Compound  Space group  Theory  Magnetization M [μB/atom]
AgPt2S3  P-3m1  r²SCAN  0.00
Cd2NiO3  P-3m1  r2SCAN+U  0.00
PO₂  R3m  r2SCAN+rVV10  0.00
Cu4ZnS3  C2  r²SCAN  0.00
LiYVO₄  P4̄2₁m  r2SCAN+U  0.00
Fe₂CuAuP₂  P4mm  r2SCAN+rVV10  0.00
Zr₃Sb₂S₈  R3̄m  HSE06+D3  0.00
Fe₅Co₃  Im3̄m  r²SCAN  2.38
Nb₂Fe  P3̄m1  r²SCAN  0.00
Y₂Si  Pnma  r²SCAN  0.61
Th2MnCoC2H2  P42/mnm  r²SCAN  0.00
Li₃Fe(O₂)₃  P6₃22  HSE  0.00